DFT results

Task: estimate the DD-PBE0 on HSE06 geometries result for Ir substituting for Ga in beta-Ga2O3 (defect charge +1, S = 1/2, Ga position (6 × O, d_avg = 2.00 Å), ~Cs point symmetry).
Answer: net spin on all the Ga atoms 0.01 electrons, net spin on all the Ir atoms 0.72 electrons and net spin on all the O atoms 0.27 electrons

Task: estimate the HSE result for O substituting for N paired with a vacancy on the N sublattice in wurtzite GaN (+1 charge state, S = 1/2, symmetry close to Cs).
Answer: net spin on all the Ga atoms 0.64 electrons, net spin on all the N atoms 0.28 electrons and net spin on all the O atoms 0.07 electrons